Calculated properties

Q: What does mBEEF give for Rb2Li2TeSe [Imma, orthorhombic]?
A: The ΔH_mix relative to RbLiTe (P4/nmm) and RbLiSe (P4/nmm) is 11.55 meV per atom.